First-principles data

- As1 Ca1 H1 Zn1 [R-3m]: DFT-HSE06 calculated min. direct gap 2.668 eV
- B1 C1 Fe1 Hf1 [P4/nmm]: DFT-PBEsol (remark: not the ground state) unit-cell parameter a 3.289 angstrom, c-axis lattice parameter 7.616 angstrom, density ρ 10.37 g/cm^3, mean nearest-neighbour (NN) spacing 1.839 angstrom, shortest center-to-vertex distance in the Hf coordination polyhedron 2.191 angstrom, longest Hf–X distance (X = first-shell neighbor) 2.335 angstrom
- Ag5 Mn2 Sb1 [I4mm]: SevenNet-0 (machine-learned potential) (remark: doubtful: it relaxed to a cell whose proportions differ from the given one's by over 8%) average volume per atom 18 Å3/atom
- C4H3N3 [Pc], +4.5% uniaxial deformation along [001], cell otherwise fixed: N12 (remark: doubtful) conduction-band effective mass 4.47 mₑ
- Bi1 Li1 Mn1 [P4/nmm], in the LiMnSb lattice: DFT-HSE06 calculated E_gap 0.0 eV
- Au3 Co2 Cu5 Fe2 [Cm], in the Fe2Co2Ni5Au3 lattice: HISS magnetization M 0.9 μB/atom
- Au1 V1 [R-3m]: DFT-PBEsol (remark: doubtful) density of states N(E) averaged over approximately EF ± 0.2 eV 1.196 states/eV per atom
- Ga3 Mg3 Ni2 Pd1 [P-6], uniaxial [11-20] strain of +1%: vdW-DF density of states N(E) averaged over approximately EF ± 0.2 eV 0.433 states/eV per atom
- NaInSe2 [I-42d]: DFT-PBEsol polycrystalline shear modulus in the Voigt-Reuss-Hill approximation 6.88 GPa, Young's modulus E in the Hill approximation 18.84 GPa, single-crystal elastic constant C11 48.62 GPa, single-crystal elastic constant C12 24.50 GPa, single-crystal elastic constant C13 24.15 GPa
- Cl1 H3 Si1 [Cmc21], under 1 GPa: HSE06+D3 calculated E_gap 6.8 eV
- Ba3P2O2Te6 [P-3m1]: DFT-PBEsol calculated E_gap 0.0 eV
- quaternary Heusler CrFeCoGe: DFT (LDA) average volume per atom 11 Å3/atom